With r²SCAN with semicore states, we obtain for an In atom (bonded to 5 O at 2.08 to 2.20 Å) in amorphous In-Ga-Zn oxide (In:Ga:Zn = 4:2:3) (defect-free, quenched sample 1) (remark: such values missed their lab check, which had only other elements; a learned potential made the glass) a ¹¹⁵In NQCC (C_Q) of 136 MHz.
Calculations on Hf0.5Zr0.5O2 in the non-polar Pbcn phase with W substituting on 12.5% of cation sites and cation vacancies on 6.25% of cation sites compensating the charge (0 GPa, Zr14Hf12W4O64 quasirandom supercell, single configuration) with PBEsol (remark: not checked against measurements) yield a min(apc, bpc, cpc) of 4.976 Å, a length of the middle pseudocubic axis of 5.112 Å and a largest pseudocubic lattice parameter of 5.410 Å.
With HSE06 + Boltzmann transport with a constant mean free path, we obtain for Ba2Bi3 (Immm, No. 71) (structure optimized with r2SCAN, axes chosen so that c > b > a) (remark: the same calculation in r2SCAN missed its lab check; without dispersion, so weakly bound layers or chains may lie too far apart; so anisotropic that a polycrystal's value can lie far from the mean) an apparent carrier concentration from the magnitude of the mean Hall coefficient at 295 K of 0.562 ×10²² cm⁻³ and a μ_Hall/ℓ (T = 295 K, MFP ℓ in nm) of 4.07 cm2/V·s.
With r²SCAN+rVV10, we obtain for antipolar orthorhombic (Pbca) ZrO2 with Be on 3.12% of the cation sites and compensating vacancies on 1.56% of the O sites (stress-free, one quasi-random Zr31BeO63 cell) (remark: not checked against measurements) an energy referenced to the polar Pca21 structure of -10.8 meV per formula unit.
With r²SCAN+rVV10, we obtain for the etch step (*O)3SiH + HF(g) → (*O)2SiHF + *OH (HF breaking the Si-O back bond) on α-cristobalite SiO2(101) at a single-silanol coverage of 4.9 groups/nm² (1.63 nm² supercell) (remark: not checked against measurements) an adsorption energy of the pre-reaction complex (negative if exothermic) of -0.69 eV, a product energy relative to the separated reactants of -0.02 eV and a product energy relative to the separated reactants at the best site found of -0.47 eV.
Calculations on the band of the rock of BH2 bonded to two Si (mixed with the twist of BH2 bonded to two Si; one mode per cell) at the reacting site after the step B2H6(g) → BH3* + BH3(g) (at the two atoms of one dimer (bare Si and bare Si)) on otherwise hydrogen-saturated 2×1 silicon (001) surface (2.4 nm² supercell) with r²SCAN+rVV10 (remark: the product may have lower forms) yield a contribution of the assigned motion to the band of 65 %.
With HSE06 on r²SCAN geometries, we obtain for a Ga atom (bonded to 4 O; 2.80 Å from the defect) at interstitial H (charge +1; as a hydroxyl; nearest metals Ga at 2.4 Å, In at 2.6 Å, Ga at 2.8 Å, Ga at 2.9 Å and Zn at 3.0 Å) in glassy InGaZnO4 (remark: such values missed their lab check; a learned potential made the glass; includes a lasting rearrangement of the glass) a C_Q(⁷¹Ga) of 23.1 MHz.
With r²SCAN on r²SCAN+rVV10 geometries, we obtain for a theta-Al2O3 (100) slab model (space group C2/m, 6 cation layers, no substrate) (indexed using lattice parameters 11.8, 2.9 and 5.6 Å, 2×1 simulation cell, 5 H2O per 33 Å² added to each of the two surfaces) (remark: not checked against measurements) an energy with respect to the bulk α phase (corundum, R-3c) and gas-phase H2O at 0 K of -110.9 meV per cation and an energy of the crystal that it was cut from relative to the bulk α (corundum, R-3c) phase of 54.6 meV per cation.
With DD-r²SCAN, we obtain for Te_{O} in β-gallium oxide (O site with 3 Ga ligands, mean bond length 1.91 Å, net spin moment 1 μB when the charge is +5 and 0 μB when it is +4) (remark: it has rearranged away from the named sites; one charge is never the lowest (negative U); the same atoms are lower as another defect; an unsure charge correction; such values missed their lab check) a vertical PL energy, conduction band electron captured by the defect at q = +5 of 2.38 eV and a vertical photoionization energy for electron emission from charge state +4 of 5.16 eV.
Calculations on HCOOH adsorbed on Mo(321) with optB88-vdW//rev-vdW-DF2 (remark: the same calculation in rev-vdW-DF2 missed its lab check) yield an E_ads (negative if bound) of -1.76 eV and a formation energy taking H2O(g), CH4(g) and H2(g) as reference states of 0.14 eV.
Calculations on HBr adsorbed at the bare (10-10) facet of GaN (coverage 1.01 per nm², reacted: split into Br (on Ga) and H (on N), 1 Br-H bond opened) with HSE06-D3//r²SCAN+rVV10 (remark: not checked against measurements; other products may be lower) yield an adsorption energy with surface reaction, referenced to the gas-phase molecule (exothermic negative) of -3.42 eV.
Calculations on Ru_{i} in α-quartz germanium dioxide (P3_121, No. 152) (Δμi = 0 for all elements, relative to the elemental phases) with rev-vdW-DF2 with HSE06 band edges (remark: a lower state may be missing; an unsure finite-size correction; not checked against measurements) yield a midgap formation energy of 3.14 eV and a defect charge state q (EF at midgap) of 2 e.
With harmonic transition-state theory on rev-vdW-DF2, we obtain for CCHCHCHC(C)CHC(ads) → CCHC(C)CHCHCC(ads) + H(ads) on Ru(0001) at an O precoverage of 3.9 nm⁻² (1.02 nm² surface supercell) (remark: this method missed its lab check on clean surfaces' barriers; the layer rearranges into a higher form than its reference, and a lower one may exist) a log10 of the site-normalized backward rate constant in s⁻¹ at unit coverages, 300 °C of 7.3.
With r2SCAN, we obtain for C on N's site next to a vacancy of N in wurtzite AlN (P63mc) (charge +2) (remark: such values missed their lab check, which had only other elements) an initial-state Al 2p core-level binding energy shift relative to the pristine crystal for an atom 1.4 Å from the defect center of 0.86 eV, an initial-state Al 2p core-level binding energy shift relative to the pristine crystal for an atom 2.1 Å from the defect center of 0.38 eV, an Al 2p core-electron binding energy shift ΔCEBE referenced to defect-free bulk (initial-state model, mean of 2 atoms at a distance of 2.7 Å from the defect centre) of 1.71 eV, an Al 2p core-electron binding energy shift ΔCEBE referenced to defect-free bulk (initial-state model, mean of 2 atoms at a distance of 3.0 Å from the defect centre) of 0.24 eV, an initial-state Al 2p core-level binding energy shift relative to the pristine crystal for an atom 3.9 Å from the defect center of 1.38 eV and an initial-state Al 2p core-level binding energy shift relative to the pristine crystal for an atom 4.4 Å from the defect center of 0.55 eV.
With optB88-vdW//rev-vdW-DF2, we obtain for Al/Co-terminated CoAl(110) with adsorbed HF (remark: the same calculation in rev-vdW-DF2 missed its lab check on binding energies) a harmonic Gibbs free energy of adsorption at 10 Pa and 200 °C of 0.66 eV, a harmonic Gibbs free energy of adsorption at 10 Pa and 300 °C of 0.85 eV and a harmonic Gibbs free energy of adsorption at 10 Pa and 400 °C of 1.03 eV.
With r²SCAN+rVV10, we obtain for a shorted capacitor of wurtzite GaN (0001) between Ru(0001) electrodes (8 cation planes thick, hcp Ru strained to fit the film, abrupt single-domain model, planes counted from the interface that the polarization points away from) (remark: not checked against measurements) a layer-resolved density of states at EF for cation layer 1 of 0.018 per eV per cation, a layer-resolved density of states at EF for cation layer 2 of 0.0017 per eV per cation, a layer-resolved density of states at EF for cation layer 3 of 0.00030 per eV per cation, a layer-resolved density of states at EF for cation layer 4 of 0.00024 per eV per cation, a layer-resolved density of states at EF for cation layer 5 of 0.00072 per eV per cation and a layer-resolved density of states at EF for cation layer 6 of 0.0030 per eV per cation.
Calculations on a vacancy of Be next to a vacancy of O in wurtzite BeO (P63mc) (charge 0, atom: O with 3 Be at 1.54 to 1.56 Å, 1.8 Å from the defect) with r²SCAN ΔSCF (remark: such values missed their lab check) yield a ΔBE(O 1s) vs. defect-free bulk of -1.73 eV, an O 1s initial-state CLS vs. defect-free bulk of -1.80 eV and a ΔEB(O 1s) due to final-state effects (vs. the pristine host) of 0.07 eV.
Calculations on the (H_{i}–H_{i}) defect complex in monoclinic zirconia (charge +1, spin 1/2, about C1 symmetry, nucleus: Zr with 7 O at 2.13 to 2.25 Å and 1 H at 2.39 Å, with the most spin) with HSE06 (remark: hardly checked against measurements for such a metal; this charge is never the stable one; the orbital term is left out, and may be large; the isotropic part lacks core polarization) yield an axial hyperfine parameter b of ⁹¹Zr (defined by A∥ = a + 2b) of -10.8 MHz.
Calculations on HCHO on NH-terminated TiN(111), with 1 ML NH in the next-layer N sites (molecular adsorption, coverage 1.08 nm⁻²) with vdW-DF2 (remark: not checked against measurements; an idealized termination) yield an adsorption energy E_ads (negative = exothermic) of -0.24 eV.
With r2SCAN, we obtain for polar orthorhombic (Pca21) ZrO2 with Si on 6.25% of the cation sites ((111) film, εxx = εyy = -2%, single SQS cell (Zr30Si2O64)) (remark: not checked against measurements; the polar phase is strongly distorted; linear only in small fields) a tr(ε^S)/3 (static, relative) of 31.5, an ε⊥ (static, normal to the film plane, fixed strain) of 33.6, a static relative permittivity εr along the long axis a at constant strain of 19.5, a static dielectric constant along b at fixed strain of 31.5 and a clamped static relative permittivity along the polar axis c of 43.3.
Calculations on the gas-phase EI fragmentation pathway InCl2(AsH3) + e⁻ → InCl(AsH3) + Cl⁺ + 2e⁻ with r²SCAN-D4//ωB97X-D3(BJ) (remark: not checked against measurements) yield a thermochemical reaction threshold ΔE(0 K) of 15.29 eV.
With r²SCAN+rVV10, we obtain for a single Ag atom on freestanding graphene containing a 21.8° tilt grain boundary composed of 5-7 rings (adsorption site, 96-atom periodic sheet) an E_vac − EF on the atom's side of 4.26 eV.
Calculations on a Zn atom (bonded to 5 O; 3.62 Å from the defect) at an O vacancy holding two H (charge 0; as two H on metals; the missing O was bonded to 2 In and 2 Zn; nearest metals Zn at 1.9 Å, In at 2.1 Å, In at 2.2 Å, Zn at 3.0 Å and Zn at 3.3 Å) in amorphous In-Zn oxide (In:Zn = 1:2) with r2SCAN (remark: such values missed their lab check; a learned potential made the glass) yield an electric quadrupole interaction constant C_Q(⁶⁷Zn) of 21.4 MHz and an electric field gradient asymmetry parameter of 0.48.
Calculations on electron-impact cracking of AlCl3(PH3) gas to AlCl3⁺ + PH3 + 2e⁻ with PBE0-D3(BJ)//ωB97X-D3(BJ) (remark: not checked against measurements) yield a thermochemical reaction threshold ΔE(0 K) of 12.06 eV.